Calculated properties

Crystal; Space group; Case; Method; Electronic density of states near the Fermi level (within about 0.4 eV) [states/eV per atom]
La6Ir2CoAu; R3; Pt substituting for Ir (next to 1 Co and 6 La), 1 in 6; HSE06 hybrid DFT; 0.676
Hf3Zr4CN6; P1; O substituting for N (site 1 of 6), 1 in 12; DFT (PBEsol); 0.294